First-principles data

Calculations on Tl$_2$(SeO$_3$)$_3$ (P2$_1$/c) with r2SCAN + spin-orbit coupling yield a spin-splitting energy ΔE (VB) of 0.00 meV, a VB spin-splitting coefficient α of 0.00 eV Å, a spin splitting of the conduction band of 0.00 meV and a conduction band spin splitting parameter α$_c$ of 0.00 eV Å. Calculations on C$_{12}$H$_{28}$Cl$_2$CuN$_4$O$_2$ (P-1) with r2SCAN+rVV10 yield an avg. Bader charge (N) of -1.10 e, an avg. Bader charge (H) of 0.08 e, an avg. Bader charge (Cu) of 1.04 e, an avg. Bader charge (C) of 0.38 e, an avg. Bader charge (O) of -1.12 e and an avg. Bader charge (Cl) of -0.69 e. With r2SCAN, we obtain for intermetallic BaAu$_4$In (C2/m) an In 5p electron count per atom (filled states) of 2.4 and an occupied In 5p band centre relative to E$_F$ of -3.40 eV. Calculations on Ba$_3$CeCrS$_6$ (barium cerium chromium sulfide) (R-3c) with r2SCAN+rVV10 yield an electron density-of-states effective mass of 3.4 m0, a 300 K effective density of conduction-band states N$_C$ of 1.6e+20 cm⁻³, an E(next same-spin CB) − E(lowest CB) of 0.00 eV, an energy distance to the bottom of the conduction band of opposite spin of 0.06 eV, a density-of-states mass m$_d$* for holes of 15 m0 and a N$_V$ (300 K) of 1.5e+21 cm⁻³. With HSE06, we obtain for RbThTe$_2$Cl (P2$_1$/m) a calculated energy band gap of 2.27 eV. With r2SCAN+rVV10, we obtain for Pb$_2$InNpBr$_8$ (lead indium neptunium bromide) (P2/m) a conduction-band effective mass of 45.00 m0. Calculations on KAgAuBr$_6$ (potassium silver gold bromide) (P1) with r2SCAN+rVV10 yield an on-site magnetic moment m_Ag of 0.29 Bohr magnetons. With r2SCAN+rVV10 shifted to the HSE06 gap, we obtain for Ga$_4$HCl$_6$ (Pmn2$_1$) an energy at which direct absorption first reaches 1 per micrometre of 4.37 eV, a calculated optical absorption onset relative to E$_g$ of 0.10 eV, an energy at which direct absorption first reaches 10 per micrometre of 4.56 eV, a direct absorption coefficient at 589 nm of 0.00 per μm and an ideal solar cell efficiency for a 0.5 μm thick absorber with direct absorption only of 0.0 %. With r2SCAN, we obtain for intermetallic Ba$_2$Pt$_2$Cu (Immm) an average volume of barium atoms by Bader partitioning of 26.1 Å3, an average volume of platinum atoms by Bader partitioning of 27.1 Å3 and an average volume of copper atoms by Bader partitioning of 19.2 Å3. Calculations on Ca2Pd4Zn5 (Fmmm) with r2SCAN (remark: metallic, and in good metals electrons carry most of the heat) yield a K/μ of 2.53, a longitudinal acoustic velocity of 4.38 km/s, a v$_t$ of 2.22 km/s, an average sound velocity of 2.49 km/s, a θ$_D$ of 282 K and a κ$_{ph}$,min of 0.71 W m-1 K-1. Calculations on Mg6Sn2Si (Immm) with r2SCAN yield an electron density-of-states effective mass of 0.60 m0, a 300 K effective density of conduction-band states N$_C$ of 1.2e+19 cm⁻³, a CB1–CB2 separation of 0.02 eV, an effective mass (holes) of 0.29 m0, a density-of-states mass m$_d$* for holes of 0.70 m0 and a N$_V$ (300 K) of 1.5e+19 cm⁻³. With r2SCAN, we obtain for intermetallic Pt$_6$Zn$_5$In (Immm) a lightness (L*) of 79, a CIELAB red-green coordinate a* of 0.00, a CIELAB yellow-blue coordinate b* of 5 and a CIELAB chroma of 5. With r2SCAN, we obtain for intermetallic V$_2$WCr (Fm-3m) a total magnetic moment per atom of 0.00 μB per atom. With HSE06, we obtain for RaVSeS$_2$ (Amm2) a calculated energy band gap of 0.00 eV. Calculations on Tl4MnSc3Se8 (R-3m) with r2SCAN+rVV10 yield an on-site magnetic moment m_Mn of 4.18 Bohr magnetons. Calculations on intermetallic ScTi$_5$ (C2/c) with r2SCAN yield an atomic volume of 18.0 Å³ per atom.